Within r2SCAN ΔSCF on r2SCAN+rVV10 geometries, a C atom (in C11H20O2; bonded to 3 H and C; one of 6 alike) of reacted 2,2,6,6-tetramethyl-3,5-heptanedione (enol) (turned into C12H23O2 (with CH3 from the slab, on Si)) on amorphous SiO2 with 4.1 Si-CH3 groups/nm² (coverage = 0.34/nm2) (remark: not checked against measurements; one small patch, and a learned potential made the glass; other products may be lower) is found to have a core-level C 1s binding-energy shift (relative to C bonded to 3 H and C in gaseous Hthd, a mean over 6 such atoms) of -1.08 eV, an initial-state part of the C 1s shift (relative to C bonded to 3 H and C in gaseous Hthd, a mean over 6 such atoms) of -0.40 eV and a final-state (screening) part of the C 1s shift (relative to C bonded to 3 H and C in gaseous Hthd, a mean over 6 such atoms) of -0.68 eV.
Within r2SCAN+rVV10, a surface F atom (bonded to 2 Hf; 3.1 Å below the adsorbate-free surface's top heavy atom) beside intact adsorbed SiMe3(OMe) on fluorinated (-111) face of monoclinic-phase HfO2 carrying 18.3 fluorine atoms per square nanometer (coverage = 0.76/nm2) (remark: the surface is metastable, as it has a lower form; a bond of the surface opens) is found to have a smallest bonded F–Hf distance of 2.05 angstrom and a longest F-Hf bond distance of 2.08 angstrom.